Within rev-vdW-DF2, the dissociation of adsorbed N₂O into N₂* and O* on Ir(111) bearing 1.9 hexafluoroacetylacetonate per nm² (1.61 nm² cell, hfac: hexafluoroacetylacetonate) is found to have a length of the breaking N-O bond in the transition state of 1.51 angstrom, an imaginary frequency of the transition state (magnitude, rigid slab) of 435 cm^-1, a Bader charge on the adsorbate in the transition state (net) of -0.69 e and a ΔZPE‡ (forward) of -0.04 eV.